First-principles data

transition-state theory on r2SCAN+rVV10 gives the reaction [C2H3O2]* + MoO2Cl2 → Cl* + [C2H3O2]MoO2Cl* at a full inhibitor layer of acetic acid (bound by AcOH → C2H3O2* + ½ H2; 6.7 per nm²) on bare Cu(111) (1.48 nm² cell, gas at 10 Pa) (remark: not checked against measurements; from a constrained structure, not a true saddle; the top may be a constrained point on the way into the layer; with estimated vibrations) a log10 of the attempt frequency for reaction from the adsorbed state in s⁻¹ at 400 °C of 12.6.

r2SCAN+rVV10 gives H2O adsorbed on a full inhibitor layer of 1-hexyne (bound by BuCCH → C6H9* + ½ H2; 5.4 per nm²) on clean tungsten (110) surface (1.48 nm² cell) a shortest H–W distance between the molecule and the surface (H in the molecule, W in the surface) of 2.89 angstrom and a net molecular charge in the adsorbed state (Bader partitioning) of -0.05 e.

transition-state theory on ωB97M-V//r2SCAN+rVV10 predicts that the reaction Ru(PhEt)(Et-chd·H)* + H2 → RuH(PhEt)* + Et-chd·H2 on a-HfO₂ (OH coverage 6.7 nm⁻²) after O-H(surf) + Ru(PhEt)(Et-chd)(g) → O-Ru(PhEt)(Et-chd·H)(surf) (1.19 nm² cell, gas at 10 Pa) (remark: not checked against measurements; a lower path may exist; one patch of a glass that a learned potential made; the precursor's own reaction is doubtful; the saddle may be that of another motion) has an Arrhenius Ea of the reaction from the adsorbed state at 250 °C of 1.34 eV, a lg(k/s⁻¹) for the reaction starting from the adsorbed state, 250 °C of -1.0, a log10 of the rate constant of the reverse reaction in s⁻¹ at 250 °C of 8.8 and a log10 of the reactive sticking coefficient at 250 °C of -13.6.

optB88-vdW//r2SCAN+rVV10 gives tricarbonyl(trimethylenemethane)ruthenium adsorbed on a full inhibitor layer of 2,2,6,6-tetramethyl-3,5-heptanedione (enol) (bound by Hthd → C11H19O2* + ½ H2; 1.7 per nm²), less one molecule per cell, on TiN(100) (clean surface) (1.78 nm² cell) (remark: not checked against measurements; its electronic state is in doubt) an energy change on adsorption of the intact molecule (negative if bound) of -1.35 eV.

ωB97M-V//r2SCAN+rVV10 predicts that the reaction O-H* + Ru(EtCp)2 → O-Ru(EtCp)* + EtCpH (Ru(EtCp)2 = bis(ethylcyclopentadienyl)ruthenium) at a full inhibitor layer of phenol (bound by phenol + OH* → C6H5O* + H2O; 4.1 per nm²), less one molecule per cell, on a-SiO₂ with a surface OH coverage of 4.1 per nm² (1.45 nm² cell) (remark: not checked against measurements; from a constrained structure, not a true saddle; one patch of a glass that a learned potential made; the slab has a lower form) has a transition-state energy relative to the separated reactants of 5.26 eV and a surface reaction barrier starting from the adsorbed state of 6.34 eV.

transition-state theory on optB88-vdW//r2SCAN+rVV10 predicts that the reaction MoO2Br* + H2 → MoHO2* + HBr on hydroxylated monoclinic ZrO₂(-111) slab with 4.5 bridging OH groups per square nanometre, bearing the O-H* + MoO₂Br₂ → O-MoO₂Br* + HBr product (1.33 nm² cell, gas at 10 Pa) (remark: not checked against measurements; the adsorbed and transition states count from slightly different forms of the surface; the reference surface relaxed to a lower form) has an Arrhenius Ea of the reaction from the adsorbed state at 250 °C of 1.66 eV and a lg(k/s⁻¹) for the reaction starting from the adsorbed state, 250 °C of -4.6.

HSE06-D3(BJ)//r2SCAN+rVV10 predicts that the reaction Si-H* + Hf(OiPr)4 → Si-OiPr* + HfH(OiPr)3 (Hf(OiPr)4 = tetraisopropoxohafnium) on silicon (100) surface, 2×1 dimer reconstruction, with one hydrogen atom on each dimer atom (2.36 nm² cell) (remark: r2SCAN+rVV10 missed its lab check on barriers) has a surface reaction barrier starting from the adsorbed state of 0.99 eV and a transition-state energy relative to the separated reactants of 0.05 eV.

r2SCAN+rVV10 gives RuO4 adsorbed on a full inhibitor layer of 1-hexyne (bound by BuCCH → C6H9* + ½ H2; 6.3 per nm²), less one molecule per cell, on clean ruthenium (0001) surface (1.57 nm² cell) (remark: it binds more strongly between the inhibitors; the adsorbed precursor is ionized, so this holds only at about one per cell) a closest approach of the molecule's Ru to any inhibitor H atom of 3.14 angstrom, a height of the precursor Ru atom above the topmost heavy atom of the undisturbed layer of 1.9 angstrom and a net molecular charge in the adsorbed state (Bader partitioning) of -0.43 e.

rev-vdW-DF2//r2SCAN+rVV10 gives the reaction MoO2Cl2 → MoO2Cl2* (between the inhibitors) at a full inhibitor layer of CF3C2H4SH (bound by CF3C2H4SH → C3H4SF3* + ½ H2; 5.9 per nm²), less one molecule per cell, on clean molybdenum (110) surface (1.54 nm² cell) (remark: not checked against measurements; the reference layer relaxed to a lower form; the top may be a constrained point on the way into the layer) a transition-state energy relative to the separated reactants of 0.42 eV and a surface reaction barrier starting from the adsorbed state of 0.73 eV.

transition-state theory on optB88-vdW//r2SCAN+rVV10 predicts that bis(ethylcyclopentadienyl)ruthenium adsorbed on a full inhibitor layer of trimethoxy(propyl)silane (bound by Si(nPr)(OMe)3 → SiC6H15O3* + ½ H2; 1.4 per nm²) on clean cobalt (0001) surface (1.47 nm² cell) (remark: not checked against measurements; the inhibitors move aside, over an unknown barrier; with estimated vibrations) has an Arrhenius Ea for molecular desorption at 250 °C of 1.04 eV, a log10[k_des,mol (s⁻¹)] at 150 °C of 5.8, a log10[k_des,mol (s⁻¹)] at 250 °C of 8.2 and a log10[k_des,mol (s⁻¹)] at 350 °C of 9.8.